Simulation summary

compound; case; theory; remark; result
an isolated pair of neutral Sc and Re atoms; lowest electronic state found, relative to the separate atoms; scalar-relativistic ωB97M-V; not checked against measurements; "interaction energy ΔE_int at 0.7 Å 643.8 eV; interaction energy ΔE_int at 0.8 Å 373.0 eV; interaction energy ΔE_int at 0.9 Å 219.6 eV"
single gas-phase pair of neutral Zr and Mo atoms; lowest electronic state found, relative to the separate atoms; scalar-relativistic r2SCAN; not checked against measurements; "interaction energy ΔE_int at 0.7 Å 822.7 eV; interaction energy ΔE_int at 0.8 Å 503.9 eV; interaction energy ΔE_int at 0.9 Å 305.6 eV"
single gas-phase pair of neutral Cu and Mo atoms; lowest electronic state found, relative to the separate atoms; scalar-relativistic ωB97M-V; not checked against measurements; interaction energy ΔE_int at 2.2 Å -1.144 eV
an isolated pair of neutral Si and Cl atoms; lowest electronic state found, relative to the separate atoms; scalar-relativistic PBE0; not checked against measurements; "interaction energy ΔE_int at 0.125 Å 11897.0 eV; interaction energy ΔE_int at 0.15 Å 8693.4 eV; interaction energy ΔE_int at 0.2 Å 5031.1 eV; interaction energy ΔE_int at 0.25 Å 3161.9 eV; interaction energy ΔE_int at 0.3 Å 2138.1 eV; interaction energy ΔE_int at 0.35 Å 1543.5 eV"
system of two uncharged Ne atoms in free space; lowest electronic state found, relative to the separate atoms; scalar-relativistic r2SCAN; this method missed its lab check on noble gases' repulsion below 80 eV; "interaction energy ΔE_int at 1.4 Å 5.981 eV; interaction energy ΔE_int at 1.5 Å 3.752 eV; interaction energy ΔE_int at 1.6 Å 2.346 eV; interaction energy ΔE_int at 1.8 Å 0.902 eV; interaction energy ΔE_int at 2 Å 0.332 eV; interaction energy ΔE_int at 2.2 Å 0.111 eV"
an isolated pair of neutral Li and Ne atoms; lowest electronic state found, relative to the separate atoms; scalar-relativistic MP2; not checked against measurements; "interaction energy ΔE_int at 2 Å 0.228 eV; interaction energy ΔE_int at 2.2 Å 0.178 eV; interaction energy ΔE_int at 2.4 Å 0.142 eV; interaction energy ΔE_int at 2.6 Å 0.111 eV; interaction energy ΔE_int at 2.8 Å 0.084 eV"
single gas-phase pair of neutral Ca and Ru atoms; lowest electronic state found, relative to the separate atoms; scalar-relativistic CCSD(T); "not checked against measurements; less sure, as one determinant describes the pair poorly"; interaction energy ΔE_int at 2 Å -0.320 eV
an isolated pair of neutral Mn and Ge atoms; lowest electronic state found, relative to the separate atoms; scalar-relativistic CCSD(T); not checked against measurements; "interaction energy ΔE_int at 0.25 Å 8485.7 eV; interaction energy ΔE_int at 0.3 Å 5515.4 eV; interaction energy ΔE_int at 0.35 Å 3798.0 eV; interaction energy ΔE_int at 0.4 Å 2604.8 eV; interaction energy ΔE_int at 0.7 Å 417.7 eV; interaction energy ΔE_int at 0.8 Å 260.2 eV"
single gas-phase pair of neutral W and Ir atoms; lowest electronic state found, relative to the separate atoms; scalar-relativistic LDA; not checked against measurements; "interaction energy ΔE_int at 0.45 Å 7489.4 eV; interaction energy ΔE_int at 0.5 Å 5263.6 eV; interaction energy ΔE_int at 0.6 Å 2652.3 eV; interaction energy ΔE_int at 0.7 Å 1441.3 eV; interaction energy ΔE_int at 0.8 Å 816.8 eV; interaction energy ΔE_int at 0.9 Å 474.6 eV"
single gas-phase pair of neutral Mn and Tc atoms; lowest electronic state found, relative to the separate atoms; scalar-relativistic ωB97M-V; not checked against measurements; interaction energy ΔE_int at 2 Å 0.355 eV
an isolated pair of neutral Ru and Cd atoms; lowest electronic state found, relative to the separate atoms; scalar-relativistic LDA; not checked against measurements; "interaction energy ΔE_int at 1.4 Å 38.71 eV; interaction energy ΔE_int at 1.5 Å 25.01 eV; interaction energy ΔE_int at 1.6 Å 16.10 eV; interaction energy ΔE_int at 1.8 Å 5.839 eV; interaction energy ΔE_int at 2 Å 1.323 eV; interaction energy ΔE_int at 2.2 Å -0.420 eV"
an isolated pair of neutral Ar and Ni atoms; lowest electronic state found, relative to the separate atoms; scalar-relativistic r2SCAN; not checked against measurements; "interaction energy ΔE_int at 0.2 Å 9516.8 eV; interaction energy ΔE_int at 0.25 Å 5929.1 eV; interaction energy ΔE_int at 0.3 Å 3830.1 eV; interaction energy ΔE_int at 0.35 Å 2564.4 eV; interaction energy ΔE_int at 0.4 Å 1788.2 eV; interaction energy ΔE_int at 0.45 Å 1296.6 eV"